First-principles data

| compound | symmetry | system | method | mean atomic volume [A^3/atom] |
|---|---|---|---|---|
| MgNi | No. 123 | - | GGA-PBEsol | 13.6 |
| ordered Ga0.5Al0.5P | No. 156 | +1% uniaxial strain along [11-20] | MACE-MPA-0 (machine-learned potential) | 21.0 |